Calculated properties

Calculations on ordered Hf0.5Ti1.5N(010) surface (#38) (10.4 Å thick film) with r²SCAN yield a mean distance to the nearest neighbour of 2.077 Å, a distance between the film's outermost nuclei of 9.539 Å and a shortest distance between two atoms of 2.001 Å. With GGA-PBEsol, we obtain for a (110) film of ZnO (about 9 Å thick, with Fe for the outermost Zn) a work function of 4.05 eV. Calculations on a 2D sheet of ordered GeS0.5Se0.5 (#11) (4 monolayers) with HSE06@PBE yield an electron affinity of 3.42 eV. Calculations on ordered Ge0.5SiSn0.5C (#156) with GGA-PBE yield a density of states within about 0.4 eV of the Fermi level of 0.120 states/eV per atom. With GGA-PBEsol, we obtain for HfTiSi4 (P2/c) a formation energy of -0.62 eV/atom. With r²SCAN, we obtain for Hf3As2 (#12) a volume of 19.4 Å³/atom. Calculations on In2SiGeO7 (#8) with TPSS (remark: doubtful: it includes the strain energy of another functional's geometry) yield an energy of mixing from In2Si2O7 and In2Ge2O7 in the C2/m structure of 5.521 meV/atom. Calculations on a neutral Te vacancy (next to 2 Ti and 1 Zr) in a sheet of ZrTiSe2Te2 (36-atom cell) with r²SCAN yield a calculated gap between filled and empty levels of 0.000 eV. With LAK, we obtain for ordered Zr0.25Ti0.75Si2 (#8) a density of states within about 0.4 eV of the Fermi level of 0.247 states/eV per atom. With DFT-LDA, we obtain for the (110) surface of Mo (Im-3m) (6.6 Å film) a mean distance to the nearest neighbour of 2.629 Å, a distance between the film's outermost nuclei of 4.239 Å and a shortest distance between two atoms of 2.629 Å. Calculations on B2 CoFe(110) surface (9.9 Å thick film) with MEAM (force field) yield a surface energy of 2.48 J/m2. With WC, we obtain for CrTi3N4 (#123) a net magnetic moment of 0.31 μB/atom. With GGA-PBEsol, we obtain for AgAu(11-20) surface (#166) (7.3 Å thick film) (remark: doubtful) a density of states within about 0.2 eV of the Fermi level of 0.368 states/eV per atom. With rev-vdW-DF2, we obtain for Ca2InN (Cmcm) (remark: doubtful: it includes the strain energy of another functional's geometry) a formation energy of -0.82 eV/atom. Calculations on Zn2CaP2 (#164) with PBE0@PBE yield a calculated widest gap near the Fermi level of 2.218 eV and a calculated gap between filled and empty levels of 2.218 eV. With PET-OMat-S (machine-learned potential), we obtain for the (101) surface of PtS (P42/mmc) (6.0 Å film) a surface energy of 0.62 J/m2.